Relaxed structures from a DFT study of randomly placed Ti atoms on Sc sites in Al3Sc (Pm-3m); 12.0 per 100 lattice sites, or 48% of the Sc sites

They can include metastable forms, forms that only their symmetry keeps from distorting, and reference structures, such as a clean host or a free molecule. Many lattices were held, and may come from another functional. Learned potentials proposed many of the starting structures, and made any amorphous part.

A periodic cell (156 Al, 27 Sc and 25 Ti atoms), relaxed in PBEsol with the lattice free:
208
Lattice="0.0016 8.0255 -12.0402 -0.0024 12.0406 8.0285 16.0251 -0.0012 -0.003" pbc="T T T"
Sc 11.989 8.028 -12.028
Sc 16.021 8.007 -12.013
Al 2.037 8.014 -10.002
Al 6.054 8.034 -10.015
Al 9.963 8.044 -10.037
Al 14.005 8.022 -10.03
Al 4.044 10.012 -10
Al 8.023 10.038 -10.028
Al 11.985 10.092 -10.033
Al 16.018 10.062 -10
Al 2.019 6.014 -8.027
Al 10.004 6.011 -8.043
Al 14.004 5.966 -8.042
Al 6.027 6.065 -8.031
Ti 4.026 8.027 -8.035
Ti 8.036 8.022 -8.026
Sc 12.001 8.048 -8.046
Sc 16.008 8.024 -8.03
Al 2.016 10.038 -8.018
Al 6.057 10.01 -8.029
Al 9.984 10.073 -8.038
Al 14.004 10.094 -8.027
Sc 4.048 12.043 -8.014
Ti 8.012 12.05 -8.014
Ti 11.993 12.04 -8.036
Ti 0.002 12.061 -8.017
Al 10.017 14.041 -8.021
Al 13.977 14.027 -8.028
Al 12 5.992 -6.06
Al 9.991 8.044 -6.057
Al 6.051 4.01 -6.007
Al 0 5.997 -6.049
Al 8.011 6.019 -6.037
Al 4.027 6.067 -6.023
Al 2.048 8.032 -6.029
Al 6.013 8.036 -6.044
Al 13.998 8.041 -6.031
Al 4.03 9.991 -6.029
Al 8.022 10.065 -6.048
Al 11.997 10.093 -6.03
Al 16.017 10.072 -6.047
Al 1.989 12.046 -6.045
Al 6.068 12.046 -6.025
Al 10.012 12.06 -6.03
Al 13.983 12.061 -6.04
Al 8.038 14.026 -6.043
Al 11.995 14.034 -6.03
Al 16.001 14.021 -6.044
Al 4.032 14.094 -6.027
Al 2.048 16.047 -6.019
Al 10.035 16.031 -6.047
Al 13.954 16.026 -6.023
Al 6.017 16.051 -6.041
Sc 4.02 3.998 -4.035
Ti 8.016 4.017 -4.046
Sc 12.003 3.992 -4.031
Sc 16.019 4.017 -4.02
Al 6.025 6.024 -4.026
Al 9.987 5.99 -4.024
Al 14.007 6.022 -4.019
Al 2.027 6.052 -4.02
Ti 4.025 8.046 -4.008
Sc 8.03 8.047 -4.014
Sc 11.992 8.03 -4.02
Sc 16.006 8.048 -4.033
Al 2.026 10.019 -4.006
Al 6.022 10.046 -4.025
Al 10.011 10.099 -4.027
Al 13.988 10.071 -4.009
Sc 4.007 12.04 -4.039
Ti 12.02 12.041 -4.016
Sc 0.005 12.056 -3.99
Ti 8.008 12.054 -4.037
Al 6.022 14.04 -4.026
Al 10.043 14.01 -4.027
Al 13.956 14.034 -4.007
Al 2.03 14.064 -4.003
Ti 4.031 16.041 -3.998
Sc 8.034 16.03 -4.01
Ti 11.991 16.036 -4.017
Sc 16.004 16.014 -4.015
Al 2.033 18.02 -3.998
Al 6.031 18.048 -4.021
Al 10.007 18.047 -4.022
Al 13.98 18.019 -4.003
Ti 8.023 20.041 -4.013
Al 4.045 2.01 -2.003
Al 8.02 2.007 -1.999
Al 11.978 2.029 -1.979
Al 16.017 1.996 -2.007
Al 2.015 4.032 -2.007
Al 6.066 4.004 -2.01
Al 9.978 3.998 -1.983
Al 13.988 4.022 -1.985
Al 4.022 6.043 -2.03
Al 8.015 5.982 -2.011
Al 11.998 5.993 -1.983
Al 16.021 6.056 -1.986
Al 2.007 8.044 -2.002
Al 6.009 8.039 -2.032
Al 10.005 8.038 -2.007
Al 14.024 8.044 -1.981
Al 4.013 10.04 -2.004
Al 16.021 10.034 -1.959
Al 8.017 10.093 -2.015
Al 12.01 10.086 -2.003
Al 2.015 12.035 -1.958
Al 6.029 12.038 -2
Al 10.022 12.052 -2.014
Al 13.988 12.051 -1.977
Al 4.012 14.034 -2.002
Al 8.028 13.986 -2.021
Al 12.01 14.028 -2.003
Al 16.009 14.044 -1.956
Al 2.014 16.039 -1.994
Al 5.999 16.043 -2.035
Al 10.051 16.022 -2.013
Al 13.978 16.019 -1.982
Al 12 18.006 -2.006
Al 16.021 18.013 -1.98
Al 4.025 18.056 -2.001
Al 8.014 18.092 -2.014
Sc 4.038 0.002 -0.005
Al 2.016 2.007 0.022
Al 6.077 2.006 0.01
Al 9.971 2.034 0.01
Al 13.985 2.031 0.016
Sc 0.002 4.023 0.012
Sc 4.027 4.023 0.024
Ti 8.003 4.035 0.021
Ti 11.999 4.017 0.007
Al 6.05 6.002 0.009
Al 10.002 5.976 0.023
Al 14.003 6.026 0.021
Al 1.99 6.053 0.009
Sc 4.047 8.028 0.01
Sc 8.02 8.04 -0.001
Sc 11.979 8.033 0.005
Ti 16.01 8.019 0.011
Al 1.996 10.045 -0.001
Al 6.025 10.082 0.005
Al 10.005 10.084 0.003
Al 14.022 10.051 -0.004
Ti 4.025 12.028 0.003
Ti 8.016 12.037 -0.004
Ti 11.999 12.028 0.015
Ti 16.019 12.031 -0.013
Al 1.995 14.022 -0.005
Al 6.018 13.987 -0.005
Al 10.029 14.008 -0.016
Al 14 14.039 -0.018
Sc 4.045 16.049 0.016
Sc 8 16.031 -0.037
Ti 11.976 16.042 -0.003
Ti 0.01 16.052 -0.005
Al 16.014 14.038 1.947
Al 14.012 16.03 1.947
Al 1.993 4.027 2.048
Al 6.071 4.008 2.023
Al 9.999 4.02 2.017
Al 13.986 4.038 2.032
Al 4.024 6.047 2.041
Al 8.033 6.005 2.04
Al 11.996 5.998 2.032
Al 16.006 6.028 2.014
Al 2.007 8.037 2.006
Al 13.998 8.02 2.004
Al 4.024 10.038 2.009
Al 11.997 10.04 2.008
Al 16.018 10.022 1.953
Al 8.019 10.054 2.035
Al 2.011 12.028 1.958
Al 6.044 12.028 1.996
Al 9.988 12.038 1.99
Al 14.002 12.038 1.953
Al 4.018 14.008 1.982
Al 8.018 14.016 2.016
Al 12.003 14.036 1.95
Al 1.985 16.048 1.977
Al 9.995 16.036 1.985
Al 6.037 8.039 2.056
Al 10.004 8.02 2.057
Al 2.009 6.031 4.015
Al 6.052 6.049 4.024
Ti 4.023 8.036 4
Ti 8.032 8.021 4.019
Ti 12.002 8.03 3.994
Sc 16.005 8.032 4.015
Al 2.031 10.01 4.004
Al 6.049 10.011 4.02
Al 9.989 10.012 4.019
Al 13.974 10.012 4.003
Sc 4.029 12.035 4.022
Ti 8.023 12.029 4.02
Sc 16.014 12.015 3.991
Sc 11.991 12.057 4.017
Al 2.001 14.037 3.992
Al 6.074 14.039 4.019
Al 9.954 14.046 4.018
Al 14.012 14.039 3.988
Al 4.037 9.985 6.022
Al 8.021 10.035 6.002
Al 11.984 9.99 6.019
Al 16.014 10.022 6.029
Al 2.005 12.02 6.027
Al 6.076 12.034 6.025
Al 9.958 12.041 6.028
Al 14.002 12.028 6.027

A periodic cell (156 Al, 27 Sc and 25 Ti atoms), relaxed in PBEsol with the lattice free:
208
Lattice="-12.0403 -8.0332 -3.9904 -8.032 3.9892 12.0414 -3.9886 12.0385 -8.033" pbc="T T T"
Al -14.009 3.994 -9.962
Al -11.999 6.031 -9.983
Al -10.039 8.023 -9.991
Al -14.009 2.001 -8.009
Ti -16.012 4.005 -8.023
Ti -11.996 4.005 -8.022
Al -13.978 5.986 -8.005
Al -10.018 6.018 -8.011
Ti -12.008 8.017 -8.016
Ti -8.014 8.019 -8.031
Al -6.047 10.019 -7.998
Al -12.001 -2.012 -6.052
Al -14.019 0.008 -6.063
Al -16.023 2.002 -6.071
Al -18.033 3.977 -6.068
Al -9.991 -0.005 -6.04
Al -12.008 2.021 -6.043
Al -13.982 4.002 -6.039
Al -10.041 4.016 -6.041
Al -16.001 5.974 -6.041
Al -12 6.005 -6.023
Al -8.045 6.045 -6.041
Al -13.965 7.996 -6.026
Al -10.016 8.013 -6.029
Al -6.044 8.04 -5.992
Al -8.02 10.011 -6.022
Al -3.998 10.023 -5.964
Al -6.02 12.004 -6.003
Sc -12.019 -4.005 -3.973
Al -14.027 -2.006 -4.009
Al -9.967 -2.007 -4.003
Sc -16.03 0.006 -4.026
Sc -12.009 -0.017 -4.026
Ti -8.039 0.007 -4.005
Al -18.034 1.993 -4.021
Al -13.993 2.018 -4.025
Al -10.02 1.996 -4.014
Al -6.062 1.968 -4.001
Sc -16.025 3.995 -4.004
Ti -12.002 3.985 -4.004
Sc -8.035 4.013 -4.021
Sc -4.048 4.001 -4.007
Al -18.033 5.993 -4.003
Al -13.967 6.001 -4.02
Al -10.048 6.033 -4.028
Al -6.032 6.058 -4.02
Sc -16.023 8.007 -4.03
Ti -12.014 8.022 -4.035
Ti -8.041 8.004 -4.019
Ti -4.003 8.021 -4.022
Al -13.993 9.984 -4.009
Al -10.001 9.986 -4.041
Al -6.015 10.021 -4.042
Ti -8.038 12.014 -4.03
Al -6.016 8.035 -2.07
Al -8.02 10.014 -2.078
Al -12.029 -6.058 -1.959
Al -14.039 -4.033 -1.985
Al -9.973 -4.013 -1.977
Al -16.044 -1.987 -1.975
Al -12.006 -1.988 -1.967
Al -8.016 -2.013 -1.984
Al -18.03 -0.007 -1.972
Al -14.024 -0.002 -1.961
Al -9.992 -0.009 -1.981
Al -6.056 -0.024 -1.972
Al -16.026 1.976 -1.973
Al -12.01 1.992 -2
Al -8.033 1.973 -1.982
Al -4.03 1.969 -1.979
Al -18.054 3.998 -1.959
Al -14 4.008 -2.021
Al -10.031 4.006 -2.005
Al -6.054 3.997 -1.984
Al -1.976 4.019 -2.03
Al -20.042 5.962 -1.957
Al -16.018 6.028 -1.974
Al -12.021 6.031 -2.026
Al -8.043 6.024 -2.015
Al -4.005 6.042 -2.045
Al -18.022 8.003 -1.965
Al -14.003 8.009 -1.984
Al -10.047 8.014 -2.038
Al -16.024 9.981 -1.967
Al -12.024 9.985 -1.991
Al -10.02 11.994 -2.026
Al -8.004 13.998 -2.047
Al -14.049 -6.084 0.003
Sc -16.055 -4.033 0.008
Sc -12.023 -4.027 0.015
Al -14.042 -1.971 0.023
Al -9.992 -2 0.002
Al -6.024 -2.028 0.014
Ti -16.063 0 0.017
Ti -12.015 -0.012 0.008
Ti -8.018 -0.027 0.018
Ti -4.015 -0.025 -0.002
Al -14.034 1.948 0.02
Al -10.008 1.974 -0.012
Al -6.041 1.968 -0.004
Al -2.014 1.975 0.011
Ti -20.04 3.989 0.046
Sc -16.017 4 0.025
Sc -12.054 4.005 0.014
Ti -8.031 4.018 -0.019
Sc -3.999 4.017 -0.01
Al -18.039 5.998 0.049
Al -10.031 6.019 -0.02
Al -6.036 6.007 -0.019
Al -14.039 6.059 0.011
Sc -24.038 7.97 0.036
Sc -20.052 8 0.044
Ti -16.063 8.008 0.02
Ti -12.018 8.008 0.014
Sc -8.017 8.05 -0.013
Al -18.047 10.007 0.039
Al -14.022 9.984 0.014
Al -10.068 10.02 -0.015
Ti -12.032 12.01 0.006
Sc -7.998 12.002 -0.024
Al -10.028 13.989 0
Al -18.046 1.995 0.052
Al -22.028 5.955 0.056
Al -14.051 -4.024 2.013
Al -8.002 -2.05 1.982
Al -16.051 -1.977 2.028
Al -12.035 -1.997 1.992
Al -14.065 -0.012 2.009
Al -10.024 -0.021 1.965
Al -6 -0.04 1.975
Al -4.017 1.944 1.994
Al -16.058 1.97 2.048
Al -12.038 1.958 1.994
Al -8.018 1.986 1.954
Al -14.069 3.999 2.043
Al -10.005 3.995 1.981
Al -6.037 3.993 1.971
Al -16.058 6.025 2.045
Al -12.05 6.038 1.998
Al -8.022 5.996 1.976
Al -14.071 8.023 2.002
Al -10.049 8.026 1.988
Al -16.054 9.991 2.04
Al -12.051 10.019 1.976
Al -8.017 10.049 2.032
Al -14.047 11.999 2.02
Al -10.02 12.011 2.015
Al -12.026 13.988 2.002
Al -18.037 0.003 2.058
Al -20.04 2.011 2.068
Al -22.032 3.991 2.073
Al -18.057 3.993 2.058
Al -20.037 5.968 2.067
Al -18.029 8.002 2.057
Sc -16.054 -4.046 4.04
Al -18.05 -1.98 4.044
Al -14.068 -2.004 4.03
Ti -20.056 -0.022 4.044
Ti -16.047 -0.021 4.035
Sc -12.028 -0.033 4.042
Sc -8.025 -0.037 3.989
Al -22.04 1.999 4.032
Al -18.042 1.987 4.034
Al -14.095 1.98 4.032
Al -10.027 1.978 4.005
Al -6.004 1.957 3.991
Ti -20.027 3.991 4.045
Ti -16.052 3.993 4.004
Sc -12.047 3.988 4.006
Sc -8.008 3.993 4.019
Al -18.046 5.996 4.027
Al -14.093 6.007 4.017
Al -10.032 6.008 4.014
Al -5.996 6.038 4.019
Ti -16.058 8.018 4.036
Sc -12.035 8.038 4.035
Sc -8.025 8.021 4.014
Al -14.093 10.017 4.015
Al -9.999 10.051 4.04
Sc -12.045 12.016 4.044
Al -20.053 -2.009 6.039
Al -18.027 -0.002 6.025
Al -14.1 -0.012 6.044
Al -16.066 1.986 6.031
Al -12.07 1.979 6.031
Al -8.022 1.953 6.044
Al -14.108 3.98 6.025
Al -10.035 3.99 6.028
Al -6.012 4.003 6.023
Al -16.073 5.975 6.002
Al -12.061 5.994 6.026
Al -14.082 8.007 6.004
Al -18.054 -4.039 6.057
Al -16.057 -1.99 6.051
Al -10.014 -0.053 6.057
Al -8.01 6.033 6.051
Al -10.009 8.031 6.06
Al -12.032 10.039 6.06
Sc -12.072 -0.018 8.05
Sc -12.059 3.969 8.042
Sc -8.019 3.991 8.045
Al -10.019 6.016 8.044
Al -18.035 -2.011 8.063
Ti -16.05 -0.036 8.066
Al -14.117 1.982 8.052
Al -10.024 1.953 8.051
Al -12.072 1.971 10.093
Al -10.055 3.976 10.071

A periodic cell (156 Al, 27 Sc and 25 Ti atoms), relaxed in PBEsol with the lattice free:
208
Lattice="-4.0135 12.0499 0.0005 0.002 0 -16.0373 -16.0545 -4.0168 0.002" pbc="T T T"
Al -14.039 -2.027 -16.03
Al -10.04 -1.984 -16.012
Sc -16.068 -0.012 -16.031
Ti -12.049 -0.007 -16.008
Ti -8.007 0.004 -16.015
Ti -4.006 0.009 -16.015
Ti -0.023 0.022 -16.032
Al -14.008 1.993 -16.016
Al -10.021 2.011 -16.001
Al -6.014 2.018 -16.013
Al -2.033 1.99 -16.032
Sc -16.081 3.988 -16.03
Ti -12.036 4.016 -16.014
Ti -8.017 4.022 -16.019
Ti -4.005 4.005 -16.023
Al -14.04 6.02 -16.012
Al -10.014 5.971 -15.994
Al -6.018 5.965 -16.02
Ti -16.046 8.036 -16.02
Sc -12.001 8.034 -16.005
Sc -8.013 8.024 -16.02
Sc -4.034 8.029 -16.012
Al -10.016 10.089 -16.004
Al -6.021 10.093 -16.029
Al -12.038 -2.011 -14.074
Al -9.997 0.017 -14.055
Al -4.025 2.028 -14.052
Al -16.051 6.056 -14.057
Al -18.089 8.052 -14.053
Al -16.068 -2.03 -14.015
Al -8.011 -1.979 -14.01
Al -14.046 -0.009 -14.033
Al -6.039 0.022 -14.048
Al -1.997 0.019 -14.049
Al -16.053 1.978 -14.01
Al -12.012 2.022 -14.047
Al -8.021 2.015 -14.038
Al -18.075 4.02 -14.036
Al -14.001 4.013 -14.029
Al -10.018 4.005 -14.021
Al -6.026 3.998 -14.03
Al -2.036 3.99 -14.012
Al -12.013 5.997 -14.002
Al -8.027 5.988 -13.997
Al -4.035 5.961 -14.026
Al -14.029 8.039 -14.033
Al -10.014 8.024 -13.974
Al -6.049 8.022 -14.003
Al -8.03 10.05 -14.023
Al -4.027 10.099 -14.034
Ti -8.014 0.012 -12.055
Al -9.997 2.022 -12.057
Al -6.043 2.022 -12.051
Ti -12.032 8.044 -12.058
Al -14.096 -2.014 -12.046
Al -9.97 -2.005 -12.038
Ti -16.055 -0.007 -12.048
Sc -12.016 -0.021 -12.045
Sc -4.024 0.013 -12.04
Ti -0.022 0 -12.041
Al -14.042 2.006 -12.047
Al -1.996 2.02 -12.042
Sc -16.074 4.041 -12.043
Ti -12.028 3.998 -12.038
Ti -8.015 4.001 -12.028
Ti -4.025 3.985 -12.027
Al -13.994 6.032 -12.041
Al -10.024 6.022 -12.04
Al -6.04 5.995 -12.04
Al -2.019 5.975 -12.036
Al -18.093 6.065 -12.032
Sc -4.02 8.036 -12.049
Sc -16.044 8.05 -12.03
Ti -8.011 8.06 -12.031
Al -10.05 10.033 -12.025
Al -6.027 10.055 -12.024
Al -16.078 -2.031 -10.056
Al -14.082 -0.007 -10.062
Al -16.068 1.989 -10.058
Al -12.024 2.017 -10.07
Al -8.013 1.988 -10.064
Al -14.022 4.024 -10.065
Al -10.02 4.024 -10.091
Al -6.015 4.008 -10.08
Al -2.018 4 -10.079
Al -12.016 6.048 -10.069
Al -8.029 6.034 -10.087
Al -10.047 8.045 -10.066
Al -12.031 -2.012 -10.035
Al -9.971 -0.004 -10.047
Al -6.039 -0.008 -10.025
Al -1.996 -0.001 -10.018
Al -4.016 1.995 -10.04
Al -18.098 4.022 -10.011
Al -16.055 6.037 -10.031
Al -4.023 6.016 -10.041
Al -18.118 8.038 -10.032
Al -13.984 8.042 -10.035
Al -6.017 8.043 -10.04
Al -12.013 10.044 -10.04
Al -8.033 10.051 -10.035
Al -4.037 10.068 -10.012
Al -9.997 1.985 -8.05
Al -10.045 6.051 -8.059
Al -10.046 10.064 -8.052
Al -14.092 -2.026 -8.021
Al -9.977 -2.009 -8.043
Sc -16.097 -0.003 -8.022
Sc -12.051 -0.013 -8.047
Ti -8.013 0.014 -8.038
Ti -4.003 0 -8.042
Ti -0.018 0.017 -8.026
Al -14.06 1.999 -8.033
Al -6.008 1.964 -8.044
Al -2.013 1.958 -8.024
Sc -16.063 4.022 -8.026
Sc -12.024 4.003 -8.042
Sc -8.004 4.036 -8.046
Sc -4.006 4 -8.031
Al -18.125 6.026 -8.012
Al -5.986 6.048 -8.031
Al -2.043 6.047 -8.012
Al -14.017 6.05 -8.041
Sc -16.068 8.039 -8.03
Ti -12.018 8.027 -8.036
Sc -8.014 8.037 -8.036
Ti -4.022 8.018 -8.045
Al -5.995 10.068 -8.025
Al -8.008 -2.002 -6.062
Al -6.004 -0.002 -6.064
Al -16.077 -2.029 -5.986
Al -12.049 -2.01 -6.018
Al -14.086 -0.014 -5.991
Al -10.004 -0.01 -6.039
Al -1.983 -0.002 -6.035
Al -16.088 1.99 -5.983
Al -12.043 1.992 -6.017
Al -8.004 1.99 -6.043
Al -3.999 1.996 -6.015
Al -18.126 4.023 -6.006
Al -14.053 4.015 -6.012
Al -10.021 4.015 -6.022
Al -5.986 4.016 -5.997
Al -2.021 4.011 -5.963
Al -16.084 6.031 -6.013
Al -12.034 6.047 -6.038
Al -8.003 6.029 -6.018
Al -4.009 6.041 -5.99
Al -18.124 8.03 -6.008
Al -14.019 8.044 -6.037
Al -5.965 8.049 -6.02
Al -10.044 8.052 -6.043
Al -4.027 10.05 -6.018
Al -8.007 10.072 -6.049
Al -14.101 -2.011 -3.988
Al -10.025 -2.004 -3.991
Ti -16.066 -0.008 -3.986
Sc -12.03 -0.014 -3.99
Sc -8.006 0.014 -3.985
Sc -4.001 0.001 -4.001
Ti -0.016 0.016 -3.994
Al -14.075 1.978 -3.989
Al -10.026 1.999 -3.976
Al -5.984 2.024 -3.987
Al -1.993 2.021 -3.995
Sc -16.074 4.033 -3.989
Sc -12.036 4.003 -3.995
Sc -8.012 4.001 -3.998
Ti -4.018 3.982 -4.007
Al -18.124 6.039 -4.002
Al -14.048 6.029 -3.991
Al -10.023 6.024 -3.996
Al -5.969 6.02 -3.998
Al -2.047 6.003 -4.002
Sc -16.066 8.043 -4.004
Sc -12.033 8.047 -3.976
Sc -8.008 8.049 -4.01
Ti -4.026 8.046 -3.985
Al -10.022 10.053 -4.013
Al -5.969 10.055 -4.013
Al -16.068 -2.027 -2.01
Al -8.024 -1.977 -1.954
Al -14.052 -0.017 -1.982
Al -1.988 0.017 -1.974
Al -16.076 1.976 -2.016
Al -4.009 2.024 -1.966
Al -18.109 4.019 -2.011
Al -14.032 4.005 -1.962
Al -5.991 4.004 -1.964
Al -2.04 4.001 -2.019
Al -12.033 5.997 -1.956
Al -8.004 5.995 -1.97
Al -4.02 5.992 -2.014
Al -16.076 6.053 -1.964
Al -18.096 8.045 -1.972
Al -14.064 8.041 -1.952
Al -10.015 8.032 -1.984
Al -5.993 8.033 -2.013
Al -8.007 10.071 -1.97
Al -4.021 10.077 -2.008
Al -12.051 -2.01 -1.94
Al -10.028 0.009 -1.929
Al -6.005 0.027 -1.939
Al -12.028 1.994 -1.934
Al -8.014 2.013 -1.929
Al -10.024 3.996 -1.936
Al -2.048 5.988 -0.004
Al -18.08 6.076 0
